| Formula | System | Method | Remark | Result |
|---|---|---|---|---|
| the gas-phase ligand exchange Ir(CH2CHCH2)(CO)3 + Si2H6 → IrH(CO)3 + CH2CHCH2SiH2SiH3 | - | transition-state theory with Eckart tunneling on PW6B95-D3(BJ)//ωB97X-D3(BJ) | not checked against measurements; part of the path wasn't followed, so the barrier may be higher; one step's saddle wasn't found in DFT | log10(k_∞/cm³ molecule⁻¹ s⁻¹) at 100 °C -27.4; log10(k_∞/cm³ molecule⁻¹ s⁻¹) at 200 °C -24.7; log10(k_∞/cm³ molecule⁻¹ s⁻¹) at 300 °C -22.9; log10(k_∞/cm³ molecule⁻¹ s⁻¹) at 400 °C -21.7 |
| low-cristobalite SiO₂ (101) facet terminated by single silanols at 4.9/nm² | C atom (in C2H5Cl3Ta; bonded to 2 H, C and Ta) of the adsorbed product of the step O-TaCl4* + BEt3 → O-TaEtCl3* + BEt2Cl (earlier: TaCl5 binds at O-H and loses Cl as HCl), surface concentration Γ = 0.61 nm⁻² | HSE06 ΔSCF on r²SCAN+rVV10 geometries | not checked against measurements; the product may have lower forms | core-level C 1s binding-energy shift (relative to C bonded to 3 H and C in gaseous BEt3) -0.54 eV |